We ran ωB97M-V//ωB97X-D3(BJ) on gaseous InH3(NHMe2) (name: (dimethylamine)trihydridoindium) and found that its cation relaxation energy, E(relaxed) − E(at neutral geometry), for a cation in loosely bound fragments is -2.24 eV.
When gaseous ClF5 (name: chlorine pentafluoride) is calculated with ωB97M-V//ωB97X-D3(BJ), the energy of the optimised cation relative to the vertically ionised molecule is -0.73 eV and the energy of the optimised anion relative to the vertically formed anion is -2.68 eV.
We ran ωB97M-V//ωB97X-D3(BJ) on gaseous InH3(AsH3) (name: (arsine)trihydridoindium) and found that its cation relaxation energy, E(relaxed) − E(at neutral geometry), for a cation in loosely bound fragments is -2.50 eV.
We ran ωB97M-V//ωB97X-D3(BJ) on gaseous GaH(NH2) (name: amidohydridogallium) and found that its energy of the optimised cation relative to the vertically ionised molecule is -1.26 eV and its energy of the optimised anion relative to the vertically formed anion is -0.42 eV.
We ran ωB97M-V//ωB97X-D3(BJ) on gaseous MoSCl3 (name: trichlorosulfidomolybdenum) and found that its energy of the optimised cation relative to the vertically ionised molecule is -0.26 eV and its energy of the optimised anion relative to the vertically formed anion is -0.39 eV.
When gaseous BCl2(PH3) (name: dichloro(phosphine)boron) is calculated with ωB97M-V//ωB97X-D3(BJ), the energy of the optimised cation relative to the vertically ionised molecule is -0.49 eV and the energy of the optimised anion relative to the vertically formed anion is -0.71 eV.
We ran ωB97M-V//ωB97X-D3(BJ) on gaseous CH2FI (name: fluoroiodomethane) and found that its energy of the optimised cation relative to the vertically ionised molecule is -0.07 eV.
We ran ωB97M-V//ωB97X-D3(BJ) on gaseous SnH2Me2 (name: dihydridodimethyltin) and found that its energy of the optimised cation relative to the vertically ionised molecule is -0.97 eV.
We ran ωB97M-V//ωB97X-D3(BJ) on gaseous GeF2(OH) (name: difluoro(hydroxo)germanium) and found that its energy of the optimised cation relative to the vertically ionised molecule is -1.34 eV and its energy of the optimised anion relative to the vertically formed anion is -0.90 eV.
We ran ωB97M-V//ωB97X-D3(BJ) on gaseous GaMe3(PH3) (name: trimethyl(phosphine)gallium) and found that its energy of the optimised cation relative to the vertically ionised molecule is -1.03 eV.
We ran ωB97M-V//ωB97X-D3(BJ) on gaseous ScH(vinyl)2 (name: hydridodivinylscandium) and found that its energy change of the cation on relaxation from the neutral geometry (with rearrangement) is -3.59 eV and its energy of the relaxed, rearranged anion relative to the anion at the neutral geometry is -0.24 eV.
We ran ωB97M-V//ωB97X-D3(BJ) on gaseous TaCl(OEt) (name: chloro(ethoxo)tantalum) (remark: a ground state's spin is unsure; spin-contaminated) and found that its energy of the optimised cation relative to the vertically ionised molecule is -0.36 eV and its energy of the optimised anion relative to the vertically formed anion is -0.07 eV.
When gaseous GeFBr2 (name: dibromofluorogermyl radical) is calculated with ωB97M-V//ωB97X-D3(BJ), the energy of the optimised cation relative to the vertically ionised molecule is -1.11 eV and the energy of the optimised anion relative to the vertically formed anion is -0.84 eV.
We ran ωB97M-V//ωB97X-D3(BJ) on gaseous Si(NMe2)2(NEtMe) (name: bis(dimethylamido)(ethylmethylamido)silicon) and found that its energy of the optimised cation relative to the vertically ionised molecule is -1.47 eV and its energy of the optimised anion relative to the vertically formed anion is -0.92 eV.
When gaseous SeBr3 (name: selenium tribromide) is calculated with ωB97M-V//ωB97X-D3(BJ), the energy of the optimised cation relative to the vertically ionised molecule is -1.19 eV and the energy of the optimised anion relative to the vertically formed anion is -0.86 eV.
When gaseous SiHCl2 (name: dichlorosilyl radical) is calculated with ωB97M-V//ωB97X-D3(BJ), the energy of the optimised cation relative to the vertically ionised molecule is -1.16 eV and the energy of the optimised anion relative to the vertically formed anion is -0.89 eV.
We ran ωB97M-V//ωB97X-D3(BJ) on gaseous Nb(NMe2)3 (name: tris(dimethylamido)niobium) and found that its energy of the optimised cation relative to the vertically ionised molecule is -0.88 eV.
We ran ωB97M-V//ωB97X-D3(BJ) on gaseous GaCl(NEt2) (name: chloro(diethylamido)gallium) (remark: the ion is at best metastable) and found that its energy of the optimised cation relative to the vertically ionised molecule is -1.52 eV.
We ran ωB97M-V//ωB97X-D3(BJ) on gaseous MoCpCl(CO)2 (name: dicarbonylchloro(cyclopentadienyl)molybdenum) (remark: a ground state's spin is unsure) and found that its energy of the optimised cation relative to the vertically ionised molecule is -0.42 eV and its energy of the optimised anion relative to the vertically formed anion is -0.29 eV.
When gaseous Ga(tBu)3 (name: tris(tert-butyl)gallium) is calculated with ωB97M-V//ωB97X-D3(BJ), the energy of the optimised cation relative to the vertically ionised molecule is -0.79 eV.
When gaseous Br2 (name: bromine) is calculated with ωB97M-V//ωB97X-D3(BJ), the energy of the optimised cation relative to the vertically ionised molecule is -0.09 eV and the energy of the optimised anion relative to the vertically formed anion is -1.27 eV.
We ran ωB97M-V//ωB97X-D3(BJ) on gaseous YF2 (name: yttrium difluoride) and found that its energy of the optimised cation relative to the vertically ionised molecule is -0.10 eV and its energy of the optimised anion relative to the vertically formed anion is -0.03 eV.
When gaseous GeMe3(StBu) (name: (tert-butanethiolato)trimethylgermane) is calculated with ωB97M-V//ωB97X-D3(BJ), the energy of the optimised cation relative to the vertically ionised molecule is -0.27 eV.
When gaseous TaH2F (name: fluorodihydridotantalum) is calculated with ωB97M-V//ωB97X-D3(BJ), the energy of the optimised cation relative to the vertically ionised molecule is -0.37 eV.